| formula | symmetry | case | theory | calculated bandgap energy [eV] | observed |
|---|---|---|---|---|---|
| cubic W | Fd-3m, no. 227 | (001) biaxial strain, ε = +0.75% | HSE06 hybrid DFT | 0.0 | unstrained W (Im-3m): band gap 0 eV (a metal, no gap) |